Simulation summary

| Formula | Case | Functional | Remark | Result |
|---|---|---|---|---|
| amorphous In-Ga-Zn oxide (In:Ga:Zn = 3:2:1) | Zn atom (bonded to 6 O; 3.59 Å from the defect) at interstitial H (charge -1; as H on metal; nearest metals In at 1.8 Å, In at 2.2 Å, Zn at 2.8 Å, In at 3.2 Å and Ga at 3.4 Å) | HSE06 on r²SCAN geometries | such values missed their lab check; a learned potential made the glass; usually not the lowest form at this charge | ⁶⁷Zn quadrupolar coupling constant C_Q 20.5 MHz |
| non-crystalline In–Ga–Zn oxide with [In]:[Ga]:[Zn] = 1:1:2 | Zn atom (bonded to 5 O at 2.03 to 2.43 Å), defect-free, quenched sample 8 | DFT-r2SCAN | such values missed their lab check; a learned potential made the glass | ⁶⁷Zn quadrupolar coupling constant C_Q 29.1 MHz; quadrupolar asymmetry parameter ηQ 0.18 |